Formula, Space group, Case, Method, Remark, Result, expt.
Hf4Zr2FeAs2, Amm2, uniaxial strain ∥ [010]: -2%, HSE12, -, volume per atom 18.7 A^3/atom, -
Ti5Cd3, Cmmm, -, PBEsol, "doubtful: the average over energy may be far from the value at the Fermi level itself, and can even change the other way", density of states within about 0.2 eV of the Fermi energy 1.229 states/eV per atom, -
C20H46N2O2Zn2, P-1, -, HSE06+D3, -, calculated minimum direct energy gap 5.370 eV, -
Pb4SnSeTe4, I4/mmm, -, PBEsol, -, elastic stiffness coefficient c33 128.3 GPa; elastic stiffness coefficient c44 15.12 GPa; median energy of optical transitions 1.853 eV; Poisson's ratio (Voigt–Reuss–Hill average) 0.251; longitudinal wave velocity of the polycrystalline aggregate 3.236 km s⁻¹; S-wave velocity of the polycrystalline material 1.867 km s⁻¹, -
C6H10S2, P21/c, "+1.5% biaxial strain in the (001) plane, other dimensions held", r²SCAN+D3(BJ), doubtful, conduction-band effective mass 0.88 mₑ, -
Ca3Ga3Si2SbO14, P321, -, mBEEF, -, conduction-band effective mass 0.50 mₑ, -
La2FeRhGe4, Amm2, "+1.5% (010) biaxial strain, out-of-plane dimension fixed", MACE-MPA-0 (machine-learned potential), -, total energy per atom referenced to zero strain 5.493 meV atom⁻¹; mean biaxial stress (tension positive) 2.751 GPa, -
BaS, Pm-3m, at 1.5 GPa, HSE06, -, a-axis length 3.783 Å; mass density 5.194 g/cm3; average nearest-neighbor distance ⟨d_NN⟩ 3.276 Å; smallest first-neighbour distance of sulfur 3.276 Å; largest S–ligand distance in the first coordination shell 3.276 Å; dilatation ΔV/V -2.861 %, BaS (Fm-3m) at ambient pressure: density 4.25 g/cm³ (given as specific gravity)
Ga2SSe2, Immm, -, SCAN, -, density of states within about 0.2 eV of the Fermi energy 0.280 states/eV per atom, -
CsRbHg4As2, Pmm2, -, SG4, -, G_VRH 5.42 GPa; Hill Young's modulus E_H 14.88 GPa; Poisson's ratio (Voigt–Reuss–Hill average) 0.371; longitudinal wave velocity of the polycrystalline aggregate 1.871 km s⁻¹; S-wave velocity of the polycrystalline material 0.846 km s⁻¹; Debye temperature from elastic constants 89.40 K, -
Sc2Co3Si, P63/mmc, -, PET-OMat-S (machine-learned potential), -, elastic stiffness coefficient c44 48.65 GPa; Poisson's ratio (Voigt–Reuss–Hill average) 0.304; longitudinal wave velocity of the polycrystalline aggregate 6.288 km s⁻¹; S-wave velocity of the polycrystalline material 3.337 km s⁻¹; Debye temperature from elastic constants 464.9 K, -
Co4PtPd3, R3m, -, r2SCAN, -, net magnetization 1.11 Bohr magnetons per atom, -